Calculated properties

Formula	Symmetry	System	Method	Remark	Result
isolated system of one neutral chromium atom and one neutral nickel atom	-	lowest-energy state found, classical scattering from the repulsive branch, Ni incident on Cr at rest, as a function of laboratory energy	scalar-relativistic r2SCAN	not checked against measurements	nuclear stopping cross-section S<sub>n</sub>(E) at E = 213 eV 322 eV Å²; nuclear stopping cross-section S<sub>n</sub>(E) at E = 639 eV 600 eV Å²; nuclear stopping cross-section S<sub>n</sub>(E) at E = 2129 eV 1090 eV Å²; nuclear stopping cross-section S<sub>n</sub>(E) at E = 6386 eV 1720 eV Å²
a single Rh adatom at a B step (with a triangular microfacet) of Cu(111)	-	-	transition-state theory on PBEsol with r2SCAN+rVV10's prefactor	the same calculation in r2SCAN+rVV10 missed its lab check on barriers; the adatom is metastable, as it's lower once it enters or rearranges the surface; only a scale, as the barrier is under 3 kT	rate constant k(25 °C) per path for terrace hops 1.4e+11 s⁻¹; rate constant k(100 °C) per path for terrace hops 2.3e+11 s⁻¹; rate constant k(250 °C) per path for terrace hops 4.4e+11 s⁻¹; rate constant k(400 °C) per path for terrace hops 6.2e+11 s⁻¹
Ge-doped polar orthorhombic ZrO<sub>2</sub> (Pca2₁) with Ge on 6.25% of cation sites	-	polar-phase (111) in-plane lattice, ε<sub>∥</sub> = +1%, this phase in its lowest-energy epitaxial orientation, single quasirandom Zr<sub>30</sub>Ge<sub>2</sub>O<sub>64</sub> supercell	r2SCAN+rVV10	not checked against measurements	minimum pseudocubic lattice parameter 5.051 angstrom; median of the three pseudocubic lattice parameters 5.075 angstrom; largest pseudocubic lattice parameter 5.328 angstrom
an isolated pair of neutral Sr and Ag atoms	-	lowest electronic state found, relative to the separate atoms	scalar-relativistic ωB97M-V	not checked against measurements	V(r = 0.3 Å) 10626.7 eV; V(r = 0.35 Å) 7241.1 eV; V(r = 0.4 Å) 5119.4 eV; V(r = 0.45 Å) 3599.9 eV; V(r = 0.5 Å) 2606.3 eV; V(r = 0.6 Å) 1481.8 eV
reaction ZrI3* → ZrI2* + I* on Si-terminated ZrSi2(021) (axes c < a < b)	-	-	r2SCAN+rVV10//rev-vdW-DF2	the same calculation in rev-vdW-DF2 missed its lab check	E<sub>a</sub> from the adsorbed reactant 0.50 eV
F_O in the TiN(001)/m-HfO<sub>2</sub>(010)/TiN(001) stack with 3.7 excess O per nm²	-	N = 9.4×10¹³ cm⁻², 2.0 Å from the electrode's outermost plane at interface 1, site with 2 Hf and 1 Ti bonds	LAK	one site in one model	number of electrons the electrode gains from the defect, from Bader analysis 0.43; atoms-in-molecules (AIM) net charge on the fluorine atom -0.84 e
a 5-layer stack of MoS2 in AbA CaC AbA BaB AbA stacking	-	sites lettered from the bottom, anions in capitals	optB86b-vdW	not checked against measurements	VBM energy with the top-side vacuum level set to zero -5.526 eV; E<sub>CBM</sub> − E<sub>vac</sub> (top side) -4.548 eV
a C dangling bond (backed by three Si) with added H near the interface of SiO2 on the polar faces of 4H-SiC (model 3)	-	0.9 Å into the 4H-SiC from interface 2, the C face, (000-1), of 4H-SiC against SiO2	DFT (r2SCAN)	one site in one model; a lower structure may be missing; the same calculation in HSE06 missed its lab check	ΔE<sub>pass</sub> (molecular H<sub>2</sub> reference, E<sub>F</sub> at 4H-SiC midgap, negative if exothermic) -1.98 eV
methylated amorphous SiO<sub>2</sub> with 2.8 × 10¹⁴ Si-CH<sub>3</sub>/cm² and 1.4 × 10¹⁴ OH/cm² (SiOCH model)	-	benzoic acid adsorbed, simulation cell cross-section 1.45 nm²	rev-vdW-DF2//r2SCAN+rVV10	not checked against measurements; one patch of a glass that a learned potential made; the slab may have a lower form	molecular adsorption energy (negative if bound) -0.81 eV
monoclinic ZrO<sub>2</sub>	P2<sub>1</sub>/c, monoclinic	lanthanum replacing zirconium (LaZr)	r2SCAN with HSE06 band edges + a polaron self-interaction correction	a charge may not be stable; this method missed its lab check on levels	zero-phonon transition energy for electron capture by the q = 0 defect 4.26 eV; relaxation energy for electron capture in charge state 0 1.21 eV; mean energy of the phonons coupled to electron capture by a center of charge 0 68 meV; lower bound on the HR factor for electron capture at charge 0 17.8; classical barrier height E<sub>b</sub> for radiationless electron capture at defect charge 0 1.93 eV; emission bandwidth at 300 K for electron capture by a center of charge 0 0.73 eV
amorphous phase of In-Ga-Zn-O with 3:1:2 cation stoichiometry	-	O atom (of a hydroxyl; neighbours In at 2.11 Å (which has 5 O), In at 2.14 Å (6 O); H at 0.988 Å; 0.99 Å from the defect) at interstitial H (charge +1; as a hydroxyl; nearest metals In at 2.4 Å, In at 2.6 Å, In at 2.8 Å, In at 2.9 Å and In at 3.4 Å)	DFT (r2SCAN)	not checked against measurements; a learned potential made the glass; without the cell's charged background, about 0.2 eV higher per unit of positive charge; with the core hole its sign may differ	O 1s binding energy shift without final-state effects, relative to the O average in the defect-free film 0.44 eV; defect-induced initial-state shift in the O 1s binding energy of the same atom 0.41 eV
isolated system of one neutral sodium atom and one neutral cesium atom	-	lowest state found, E(AB) − E(A) − E(B)	scalar-relativistic CCSD(T)	not checked against measurements	V(r = 0.6 Å) 686.2 eV; V(r = 0.7 Å) 426.0 eV; V(r = 0.8 Å) 264.2 eV; V(r = 0.9 Å) 166.9 eV; V(r = 1 Å) 109.4 eV; V(r = 1.1 Å) 74.75 eV
amorphous In-Ga-Mg oxide (In:Ga:Mg = 1:1:1)	-	-	TASK	a learned potential made the glass; not checked against measurements; this method's gaps are too narrow, to judge by measurements on In-Ga-Zn oxides; larger cells give narrower gaps	calculated E<sub>g</sub> with tail states 2.98 eV
Hf<sub>0.5</sub>Zr<sub>0.5</sub>O<sub>2</sub>:Sr (Pca2₁, 6.25% cation-site substitution, 3.12% of O sites vacant for charge balance)	-	(111) film, biaxial strain ε = +2%, one quasi-random cation arrangement in a Hf<sub>15</sub>Zr<sub>15</sub>Sr<sub>2</sub>O<sub>62</sub> cell	HSE06 on r2SCAN+rVV10 geometries	not checked against measurements	calculated band gap (counting any defect levels) 5.1 eV
melt-quenched Al<sub>2</sub>O<sub>3</sub> thin film on bcc Mo(111)	-	layer coverage 48 nm⁻², mean over 2 configurations, surface supercell area 155 Å²	DFT (r2SCAN)	a learned potential made the layer	mean Mo-Al nearest-neighbour distance for bonds between added atoms and the substrate 2.90 angstrom; mean Mo-O nearest-neighbour distance for bonds between added atoms and the substrate 2.20 angstrom
gas-phase dissociation Ni(CO)3(thf) → Ni(CO)3 + THF	-	thf: tetrahydrofuran	PBE0-D3(BJ)//ωB97X-D3(BJ)	not checked against measurements	bond dissociation energy D_0 0.38 eV
dissociation of gaseous Ti(GeH<sub>3</sub>)Cl<sub>3</sub> into TiCl<sub>3</sub> and GeH<sub>3</sub>	-	-	r2SCAN-D4//ωB97X-D3(BJ)	not checked against measurements	bond dissociation energy D_0 1.75 eV
gas-phase reaction NbCl5 + H2 → NbHCl4 + HCl	-	-	ωB97M(2)//PBE0-D3(BJ)	not checked against measurements	enthalpy of activation, ΔH‡, at T = 298 K for a single step, with separated reactants as the zero of enthalpy 111.7 kJ/mol
first intermediate in the aqueous cleavage of the Sb-O bond of Sb(OH)2-OSb(OH)2 (a cluster model of the native oxide of a III-V compound of Sb) by HCl	-	3 further explicit waters, etchant at 1 mol/L, its parts already together, associative path; at this point: adduct	ωB97M-V/SMD//B3LYP-D4	-	Sb-O WBO (bond to leaving group) 0.60; intrinsic atomic orbital (IAO) charge on the Sb center 1.54 e; q<sub>IAO</sub>(leaving O) -1.01 e; Wiberg bond index of the newly formed Sb–Cl bond 0.32
polar orthorhombic (Pca21) ZrO2 with La on 3.12% of the cation sites and Cl on 1.56% of the anion sites	-	stress-free, one quasi-random Zr31LaO63Cl cell	DFT (LDA)	not checked against measurements	mean optical dielectric constant 5.52
gaseous InMe2Et⁺	-	doublet, cation of: ethyldimethylindium	ωB97X-D3(BJ)	-	zero-point vibrational energy (ZPVE) 3.661 eV
SiHBr<sub>3</sub> bound to the silicon-terminated (10-11) face of hexagonal-phase MoSi<sub>2</sub>	-	-	detailed balance with unit sticking on rev-vdW-DF2	this method missed its lab check on binding energies	log10(k<sub>d</sub>/s⁻¹) for desorption at 200 °C 12.0; log10(k<sub>d</sub>/s⁻¹) for desorption at 300 °C 12.7; log10(k<sub>d</sub>/s⁻¹) for desorption at 400 °C 13.2
uncovered W(100) substrate	-	one impact of a neutral 8 eV He atom, normal incidence, impact parameters 1.16 and 1.63 Å to two top-layer W atoms, slab at 0 K, depth measured from the topmost host atom, positive inward	r2SCAN molecular dynamics	one trajectory, not a mean	slab KE at t = 85.3 fs 0.25 eV
Si(100)-(2×1), with one OH and one H on each dimer, and every OH on the same side of the row	-	C atom (in a molecule with no bond to the surface; bonded to 2 C and N) of intact adsorbed aniline, coverage 0.85 per nm²	r2SCAN ΔSCF on r2SCAN+rVV10 geometries	-	carbon 1s ionisation energy referred to the adsorbate-free surface's vacuum level after calibration against a single measured line 290.47 eV
Al at the Σ11 (113)[1-10] symmetric tilt grain boundary in fcc Rh	-	substituting for Rh, 8.35 solute atoms per nm²	PBEsol + Landauer transport	the same calculation in r2SCAN missed its lab check on pure metals' clean boundaries; may not be converged	change in specific resistance relative to the clean grain boundary 0.421 fΩ m²; specific resistance (resistance × area) 0.622 fΩ m²; 1 − T̄ (T̄ = mean electron transmission probability) 59.3 %; Landauer G/A 0.9535 ×10¹⁵ S/m²
gas-phase DEA channel AlH(AsH<sub>3</sub>) + e⁻ → AlH⁻ + AsH<sub>3</sub>	-	-	PBE0-D3(BJ)//ωB97X-D3(BJ)	not checked against measurements; the neutral has a lower form	E<sub>th</sub> (thermochemical, 0 K) -0.04 eV
clean TiN (100) facet	-	reaction Mo(cht)(CO)3 → C10H7MoO3* + H* (by C-H scission, on the surface's metal atoms; Mo(cht)(CO)3 = tricarbonyl(cycloheptatriene)molybdenum) at a full inhibitor layer of butanal (bound by butanal → C4H7O* + ½ H2; 5.6 per nm²), simulation cell cross-section 1.78 nm²	optB88-vdW//r2SCAN+rVV10	not checked against measurements; a product has no bond to the surface, and might desorb; its electronic state is in doubt	ΔE<sub>rxn</sub> (separated reactants → adsorbed products) 1.62 eV
α-Al<sub>2</sub>O<sub>3</sub>(0001) slab with a fluorinated surface holding 15.3 F per nm²	-	reaction Al* + F* + Hacac(g) → Al(acac)* + HF(g) at a top Al atom (originally bonded to 3 O and 3 F), 1.37 nm^2 surface supercell	HSE06-D3(BJ)//r2SCAN+rVV10	not checked against measurements	ligand-uptake reaction energy 1.41 eV
a-Si:H with 10 at.% H (H<sub>12</sub>Si<sub>108</sub> model)	-	one H2O molecule, at one cell's bottleneck, in a ring of 8 Si atoms, centred 1.77 Å from the nearest atom of the undisturbed glass, closest contact O to Si 1.91 Å, at the transition state	r2SCAN+rVV10	a learned potential made the glass; bonds of the glass change; for the intact gas, which may also react with the glass; a lower path may be missing	highest harmonic frequency of the guest (host atoms fixed) 3070 cm⁻¹; guest harm. vib. freq. (2nd highest, glass fixed) 2990 cm⁻¹; 3rd highest harmonic frequency of the guest (host atoms fixed) 1410 cm⁻¹; harmonic vibrational frequency of the guest's 4th highest mode with the glass atoms frozen 780 cm⁻¹; harmonic vibrational frequency of the guest's 5th highest mode with the glass atoms frozen 630 cm⁻¹; harmonic vibrational frequency of the guest's 6th highest mode with the glass atoms frozen 410 cm⁻¹
the reaction Mo((CH3)3CN)2Cl2* + Zn* → Mo((CH3)3CN)2Cl* + ZnCl* on Mo(110)	-	-	rev-vdW-DF2	this method puts whole depositions too far uphill	reaction energy with each species adsorbed separately 0.48 eV
an adlayer of CH on Si-terminated C54-TiSi2(111)	-	1.36 nm² cell	optB88-vdW//rev-vdW-DF2	not checked against measurements; the surface itself rearranges	mean reaction energy per adsorbate for forming the adlayer from CH<sub>4</sub>(g) and H<sub>2</sub>(g), at 5.1 nm⁻² 1.10 eV; mean reaction energy per adsorbate for forming the adlayer from CH<sub>4</sub>(g) and H<sub>2</sub>(g), at 8.8 nm⁻² 1.29 eV; mean reaction energy per adsorbate for forming the adlayer from CH<sub>4</sub>(g) and H<sub>2</sub>(g), at 11.0 nm⁻² 1.36 eV; mean reaction energy per adsorbate for forming the adlayer from CH<sub>4</sub>(g) and H<sub>2</sub>(g), at 11.7 nm⁻² 1.46 eV
hexagonal GaN	P6<sub>3</sub>mc, hexagonal	B on Ga's site at the perfect basal screw dislocation, Burgers vector 1/3⟨11-20⟩, line along ⟨11-20⟩, core structure: shuffle set, in the middle of a six-membered ring, one defect per 12.7 Å of line	HSE06 on r2SCAN geometries	the same calculation in r2SCAN missed its lab check in Si	binding energy to the dislocation (positive = attractive) at a Fermi level 0.16 eV above the VBM 2.41 eV; binding energy to the dislocation (positive = attractive) at a Fermi level 2.98 eV above the VBM 1.43 eV